formula & symmetry & system & method & remark & result \\
\hline
Pd2Pt7AuAg & Cm & - & DFT-PBEsol & - & DOS within ~0.4 eV of E$_{F}$ 1.299 states/eV per atom; mixing energy relative to Pd$_{2}$Au$_{8}$Ag and Pd$_{2}$Pt$_{8}$Ag in the C2/m structure 25.33 meV atom⁻¹ \\
Ni$_{5}$GaBi & P4/mmm & - & DFT (LDA) & - & DOS within ~0.4 eV of E$_{F}$ 0.776 states/eV per atom \\
CdSn$_{4}$Se$_{5}$ (100) & I4/m & film 9.3 angstroms in thickness & DFT (r2SCAN) & - & electron affinity χ 3.77 eV \\
SiSn & I$\bar{4}$ & As dopant on a Si site (As$_{\mathrm{Si}}$) (next to 4 Si), substituted fraction x = 1/15 & r2SCAN+rVV10 & doubtful: it includes the strain energy of another functional's geometry & substitution energy E$_{sub}$ 0.81 eV \\
AgNb$_{3}$O$_{8}$ & Cm & P dopant on an O site (P$_{\mathrm{O}}$) (site 7 of 8), substituted fraction x = 1/24 & hybrid DFT (HSE06) & doubtful: it includes the strain energy of another functional's geometry & substitution energy E$_{sub}$ 6.24 eV \\
WP2 & C2/m & neutral P vacancy (6-fold site), 36-atom cell & DFT (r2SCAN) & - & average outward relaxation of the first-neighbor shell around the defect -0.009 Å; maximum host-atom displacement 0.119 Å \\
cinnabar (HgS) & P3221 & W substituting for Hg, 1 in 12 & rVV10 & - & net magnetic moment of the simulation cell (spin only) 2.074 Bohr magnetons; largest local spin magnetic moment μ$_{spin}$ 1.103 Bohr magnetons \\
Sr$_{2}$Fe$_{2}$OSe$_{2}$F$_{2}$ & I4/mmm & neutral interstitial Fe (Fe$_{\mathrm{i}}$), supercell size: 36 atoms, reference: pure elements & DFT (r2SCAN) & doubtful: the reference from which the result counts may be unsound & E$_{form}$ 2.80 eV \\
Rb$_{2}$CrF$_{5}$ & P4/mmm & - & PBEsol+DMFT & - & max. long-lived d moment (PM state) 2.924 Bohr magnetons; instantaneous d-shell moment (maximum over sites) 3.009 Bohr magnetons \\
Sr2FeO3 & Immm & - & r2SCAN+rVV10 & - & volume per atom 14.8 Å3/atom \\
Pd$_{3}$PtCu$_{2}$Al$_{2}$ & Fmm2 & - & DFT (r2SCAN) & - & ΔH$_{f}$ -0.65 eV atom⁻¹ \\
Y$_{2}$IrNi & Fm$\bar{3}$m & neutral vacant Y site (Va$_{\mathrm{Y}}$), 32-atom host supercell & DFT (r2SCAN) & - & DOS within ~0.4 eV of E$_{F}$ 0.502 states/eV per atom \\
LaCoN$_{3}$ (010) & C2/m & film 8.0 angstroms in thickness & hybrid DFT (HSE06) & - & electron affinity χ 2.01 eV \\
SrHF & P4/nmm & (100) surface, 14.3 Å film & DFT (LDA) & - & electron affinity χ 1.42 eV \\
Ba$_{3}$Rh$_{3}$CuIr$_{2}$Sn$_{6}$ & F222 & - & DFT-PBEsol & doubtful: it relaxed to a cell whose proportions differ from the given one's by over 8% & ΔH$_{f}$ -0.48 eV atom⁻¹ \\
Li$_{4}$ZnN$_{2}$ (11$\bar{2}$0) & R$\bar{3}$m & film 5.4 angstroms in thickness & DFT-PBEsol & - & IP 3.87 eV \\